compound; symmetry; functional; remark; energy relative to the CuPt type structure [meV/atom]
B2 CoFe; Pm-3m, no. 221; DFT-r2SCAN; doubtful: it includes the strain energy of another functional's geometry; -276.4
L10 NiPt; P4/mmm, no. 123; MEAM (force field); -; -62.18